- HfZr₂S₆ (P3̄m1, #164), -3% biaxial strain in the (0001) plane: DFT (LDA) strain energy per atom 27.69 meV/atom, avg. in-plane stress (+ = tension) -7.401 GPa
- Ca2ZrTiO6 (Fm-3m): DFT-PBEsol lowest optical-branch frequency at the BZ center (negative for an imaginary mode) -224.7 cm⁻¹, orientationally averaged electronic relative permittivity εr,∞ 5.364, n∞ (orientational average) 2.316, optical birefringence (extraordinary minus ordinary) 0.000